Calculated properties

With PBEsol+DMFT, we obtain for CoNiV4Se8 [P-1] a calculated band gap of 0.00 eV.